r²SCAN gives the Al adatom on Al-terminated D022 Al3Nb(110) (ideal cut, lowest-energy termination) (remark: this method missed its lab check on pure metals' adatoms) a migration energy E_m for motion along [-110] of 0.91 eV, an Arrhenius activation energy for diffusion (formation + migration) in direction [-110], stoichiometric material at 300 °C of 1.55 eV, a diffusion barrier E_m perpendicular to [-110] of 1.07 eV and a Q_⊥ (E_f + E_m) for diffusion perpendicular to [-110], stoichiometric crystal at 300 °C of 1.70 eV.